Computed values

| formula | space group | functional | remark | alloy formation enthalpy from the P21/m parent compounds Ba₂GeSe₂Te₂ and Ba₂GeSe₂S₂ [meV atom⁻¹] |
|---|---|---|---|---|
| Ba4Ge2Se4TeS3 | Pm | RPBE | doubtful: it includes the strain energy of another functional's geometry | 3.256 |